MgRhH2 (space group P4/mmm, No. 123)
functional: r2SCAN+rVV10
net transport spin polarization along the majority-spin direction: 0.0 %
r.m.s. velocity on the Fermi surface: 9.83 10⁵ m/s
minimum plasma frequency over all directions: 3.49 eV
ρλ product: 13.0 10⁻¹⁶ Ω m²
ρ × λ (best axis): 9.9 10⁻¹⁶ Ω m²
ρ0λ along the worst transport axis: 34.0 10⁻¹⁶ Ω m²

LiRuAs (space group P4/nmm, No. 129)
functional: r2SCAN+rVV10
net transport spin polarization along the majority-spin direction: 0.0 %